Computed values

BLYP gives a (110)-oriented surface of La₂O (lanthanum oxide) in P4/mmm (7.7 Å thick) (remark: doubtful) a N(E) within ~0.2 eV of E_F of 0.820 states/eV per atom.
PBEsol predicts that a Ga atom occupying a Sn lattice site (site 1 of 2) in ordered Mg₀.₅Zn₀.₅SnAs₂ in I4̄ (substituted fraction x = 1/10) has a theoretical energy of the lowest unoccupied state relative to the highest occupied state of 0.000 eV.
r2SCAN gives neutral Ti on the Sc site in Sc-Ti-Mn compound ScTiMn₄ in F4̄3m (24 atoms per supercell, pure elements as reference) (remark: doubtful) a formation energy of -0.57 eV.
r2SCAN+rVV10 predicts that Fe substituting for Pt in ZrPtSi in P63mc (1 in 12) has a N(E) within ~0.4 eV of E_F of 0.270 states/eV per atom.
r2SCAN+SOC gives Sc substituting for Zr in Zr3O in P6322 (1 in 18) a N(E) within ~0.4 eV of E_F of 0.639 states/eV per atom.
SevenNet-0+D3(BJ) (machine-learned potential) predicts that S substituting for O in GeCu2O4 in C2/c (1 in 16) has a substitution energy of 1.89 eV.
HSE06+D3(BJ) predicts that AgAuAsPO₄ in Pm has a theoretical energy band gap of 0.86 eV.
r2SCAN predicts that AgGa2AsSeS in C2221 has a m_e* of 0.09 m_0.